Calculations on the complex formed by a H interstitial and a vacancy on the O sublattice in orthorhombic hafnium oxide (space group Pca2$_{1}$) (charge state -3, 3-fold coordinated O site, C1 symmetry) with PBEsol at r²SCAN's lattice (remark: the structure may be metastable in r2SCAN) yield a mean distance from H to 2 Hf neighbours (for the defect's H) of 1.915 Å.